DFT results

## CH2OH adsorbed on Al-terminated RuAl(100)
rev-vdW-DF2 results
remark: this method missed its lab check
ΔE_form with CH₄, H₂O and H₂ gases as the energy reference: 0.53 eV

## F_i in a-In-Ga-Zn-O (In:Ga:Zn = 2:1:1), at a site where it rests at charge -1 as a fluoride ion, with F bonded to In at 2.26 Å, In at 2.44 Å, In at 2.47 Å, Fermi level at the conduction band minimum, against ½F2
r2SCAN meta-GGA results
remark: a learned potential made the glass; not checked against measurements; one site in one model
energy of formation for charge state -1: -2.92 eV